Calculated properties

Ga$_4$PdPt$_3$ (space group R3) was studied in DFT-r2SCAN, where its ε″ (interband, 3 eV) equals 18 and its ε″ (interband, 5 eV) equals 7.6.

Within DFT-r2SCAN, Au$_2$Ba$_3$Zn$_2$ (space group Immm) is found to have a density of states at the Fermi energy of 0.67 per eV per atom.

BaGaB4O8(OH)·H2O (space group P-1) was studied in DFT-r2SCAN, where its electron effective mass m* equals 0.56 m0.

BaCu$_2$Pd$_3$ (space group P6/mmm) was studied in DFT-r2SCAN, where its nearest-neighbour bond length d(Pd–Cu) equals 2.59 Å and its nearest-neighbour bond length d(Ba–Cu) equals 3.22 Å.

Cl$_8$InScSn$_2$ (space group P$\bar{1}$) was studied in r²SCAN+rVV10, where its energy above hull (E$_{hull}$) equals 46 meV/atom, its cohesive energy per atom equals 3.61 eV per atom, its mass density equals 3.50 g/cm³ and its E$_{form}$ (SOC) equals -1.576 eV per atom.

Ca$_2$CuPt$_4$Sn$_3$ (space group P$\bar{4}$m2) was studied in DFT-r2SCAN, where its mean net atomic charge of Ca from Bader analysis equals 1.45 e, its mean net atomic charge of Pt from Bader analysis equals -1.14 e, its mean net atomic charge of Cu from Bader analysis equals 0.10 e and its mean net atomic charge of Sn from Bader analysis equals 0.52 e.

Within DFT-r2SCAN, C$_4$K$_3$N$_4$O$_2$Re (space group P$\bar{1}$) is found to have a C44 of 9.9 GPa, a C55 of 9.2 GPa, a C66 of 6.9 GPa, a C14 of -1.6 GPa, a C15 of 2.8 GPa and a C16 of 3.0 GPa.

Within DFT-r2SCAN, B$_2$GaIr$_5$Mg$_2$ (space group P4/mbm) is found to have a 5d orbital population per Ir atom (occupied states) of 8.1, an occupied Ir 5d band centre relative to E$_F$ of -3.14 eV, a 4s orbital population per Ga atom (occupied states) of 1.1, an occupied Ga 4s band centre relative to E$_F$ of -7.83 eV, a 4p orbital population per Ga atom (occupied states) of 2.5 and an occupied Ga 4p band centre relative to E$_F$ of -4.30 eV.